Computed values

We ran r²SCAN+rVV10 on CuC12N4H8Br2 (space group No. 2) and found that its electron mass (at 15° from [1−1−1]) is 8.8 m_e and its electron mass (at 21° from [111]) is 30 m_e. We ran r²SCAN+rVV10 on C13H9AlBCl6N (space group No. 2) and found that its electron mass (at 25° from [11−1]) is 2.6 m_e, its electron mass (at 14° from [011]) is 3.9 m_e and its electron mass (at 6° from the normal to the bc plane) is 18 m_e. We ran r²SCAN+U+rVV10 on AuCoF6 (space group No. 2) and found that its electron mass (at 16° from c) is 1.5 m_e, its electron mass (at 15° from a) is 3.0 m_e and its electron mass (normal to the ac plane) is 28 m_e. When PaCrLi4O6 (space group No. 5) is calculated with r²SCAN+U, the electron mass (at 2° from c) is 16 m_e. We ran DFT (r2SCAN) on AlGaZnS4 (space group No. 82) and found that its electron mass (in the ab plane) is 0.29 m_e and its electron mass (along c) is 0.34 m_e. We ran DFT (r2SCAN) on K2TmCO7P (space group No. 11) and found that its electron mass (at 3° from a) is 0.56 m_e and its electron mass (across that direction) is 0.62 m_e. We ran r²SCAN+rVV10 on C2H7BF4N4O (space group No. 14) and found that its electron mass (along b) is 17 m_e and its electron mass (along c) is 18 m_e. When Li3Nb7O19 (space group P63/m) is calculated with DFT (r2SCAN), the electron mass (in the ab plane) is 1.2 m_e and the electron mass (along c) is 0.54 m_e. We ran DFT (r2SCAN) on ZnSrP14 (space group No. 62) and found that its electron mass (along b) is 0.49 m_e, its electron mass (along c) is 0.72 m_e and its electron mass (along a) is 5.1 m_e. We ran r²SCAN+rVV10 on CsRbTl2Cl4 (space group P2/m) and found that its electron mass (at 4° from the normal to the bc plane) is 0.64 m_e and its electron mass (across that direction) is 0.47 m_e. When FrCaCO3F (space group No. 189) is calculated with DFT (r2SCAN), the electron mass (in the ab plane) is 0.46 m_e and the electron mass (along c) is 0.58 m_e. We ran r²SCAN+rVV10 on NbK2BrCl6 (space group No. 1) and found that its electron mass (at 2° from [1−10]) is 2.6 m_e, its electron mass (at 10° from [111]) is 7.9 m_e and its electron mass (at 15° from [01−1]) is 14 m_e. We ran r²SCAN+rVV10 on TcTlNaCl6 (space group No. 163) and found that its electron mass (in the ab plane) is 8.4 m_e and its electron mass (along c) is 8.2 m_e. When BiY2NaO6 (space group No. 146) is calculated with DFT (r2SCAN), the electron mass (in the ab plane) is 0.83 m_e and the electron mass (along c) is 0.72 m_e. When C6H14Bi2I8N2O4S2 (space group P21) is calculated with r²SCAN+rVV10, the electron mass (along b) is 1.0 m_e, the electron mass (along [101]) is 9.0 m_e and the electron mass (at 13° from [10−1]) is 38 m_e. We ran r²SCAN+U on GeWO4 (space group No. 15) and found that its electron mass (along b) is 1.1 m_e, its electron mass (at 24° from the normal to the ab plane) is 1.9 m_e and its electron mass (at 4° from [10−1]) is 3.2 m_e. When TiMnLi2O4 (space group No. 119) is calculated with r²SCAN+U, the electron mass (in the ab plane) is 0.63 m_e. We ran DFT (r2SCAN) on FeSi4As4 (space group P1) and found that its electron mass (at 16° from [101]) is 0.30 m_e, its electron mass (at 10° from [11−1]) is 0.86 m_e and its electron mass (at 11° from [1−10]) is 2.4 m_e. When NaAuBr4·2H2O (space group Pnma) is calculated with r²SCAN+rVV10, the electron mass (along a) is 0.44 m_e, the electron mass (along c) is 0.58 m_e and the electron mass (along b) is 18 m_e. When S (space group Fddd) is calculated with r²SCAN+rVV10, the electron mass (along a) is 0.62 m_e, the electron mass (along c) is 1.1 m_e and the electron mass (along b) is 2.1 m_e. We ran DFT (r2SCAN) on Pt3Ba2O8 (space group No. 166) and found that its electron mass (in the ab plane) is 2.6 m_e and its electron mass (along c) is 2.4 m_e. We ran r²SCAN+rVV10 on BiCsS2 (space group No. 166) and found that its electron mass (in the ab plane) is 0.20 m_e and its electron mass (along c) is 1.7 m_e. We ran DFT (r2SCAN) on Cu2HgSiSe3S (space group Cm) and found that its electron mass (along b) is 0.10 m_e, its electron mass (at 10° from the normal to the bc plane) is 0.11 m_e and its electron mass (at 10° from c) is 0.14 m_e. When U3LaRb4Te8 (space group No. 166) is calculated with r²SCAN+rVV10, the electron mass (in the ab plane) is 0.40 m_e and the electron mass (along c) is 0.81 m_e.